Simulation summary

Calculations on diffusion of Sc-site Fe via Sc vacancies in cubic Sc₂O₃ (path: the lowest for long-range travel, charge -3) with PBEsol (remark: a rival form or path lies close; not checked against measurements) yield a ΔVm (> 0 if the migration barrier rises under compression) of -1.6 Å³.
With r2SCAN, we obtain for Hf migration by the vacancy mechanism in zinc-blende GaAs (space group F-43m) (path: the lowest for long-range travel, on Ga's site, paired with a vacancy of Ga, charge -2) (remark: a rival form or path lies close; this method missed its lab check) a ΔVm (> 0 if the migration barrier rises under compression) of 1.9 Å³, a strain derivative of the migration barrier for biaxial strain in the (001) plane (tensile positive), minimum over orientations of -53 meV/%, a rate of change of the diffusion barrier with equibiaxial tensile strain in the (001) plane, highest value over orientations of 41 meV/%, a smallest signed change in migration barrier per unit tensile strain over all orientations, uniaxial stress along [110] of -37 meV/% and a highest change in migration barrier per unit tensile strain over all orientations, uniaxial stress along [110] of 43 meV/%.
With PBEsol, we obtain for Pdᵢ migration in tetragonal GeO₂ (path: the lowest for long-range travel along one line, charge 0) (remark: a rival form or path lies close; not checked against measurements) a ΔVm (> 0 if the migration barrier rises under compression) of 1.3 Å³, a strain derivative of the migration barrier for biaxial strain in the (001) plane (tensile positive) of -86 meV/%, a smallest signed change in migration barrier per unit tensile strain over all orientations, uniaxial stress along [100] of -36 meV/% and a highest change in migration barrier per unit tensile strain over all orientations, uniaxial stress along [100] of -6 meV/%.